Computed values

crystal, system, functional, remark, "formation energy, charge state +1 [eV]", "formation energy, charge state 0 [eV]"
O vacancy near the interface of a-SiO2 on ML MoS2, "2.7 Å inside amorphous SiO2 from interface 1, site coordinated by 2 Si, Fermi level at the valence band maximum of single-layer MoS2, relative to O2 molecules", HSE06+D3(BJ), one site in one model; not checked against measurements, 5.98, 5.67